Simulation summary

- tetragonal ZrBaO2Cl2 (space group P4mm): PBE electron effective mass 0.75 m_0
- monoclinic Ge2SiN4 (space group Cc), +3.6% [100]/[010] shear strain: PBEsol electron effective mass 0.29 m_0